First-principles data

1. molybdenum rhenium sulfide (MoReS4), 2D sheet: PBEsol work function 4.47 eV
2. NbWS4, sheet, +1% uniaxial strain in its plane, at right angles to a shortest lattice vector: LDA work function 6.21 eV
3. VMoSe2Te2, 2D sheet: PBE (remark: doubtful) work function 4.75 eV
4. NbS2 (niobium disulfide), 2D sheet, +1.5% in-plane uniaxial strain perpendicular to the shortest lattice vector: PBE work function 6.10 eV
5. MoReSe3S, sheet: LDA work function 4.51 eV
6. tungsten zirconium sulfide (WZrS4), 2D sheet, -0.5% in-plane uniaxial strain perpendicular to the shortest lattice vector: PBEsol work function 6.09 eV
7. vanadium tin selenide (VSnSe4), 2D sheet, +1% in-plane uniaxial strain perpendicular to the shortest lattice vector: PBEsol work function 5.42 eV
8. CuO, sheet, on the lattice of SnO: r2SCAN+D3(BJ) work function 5.86 eV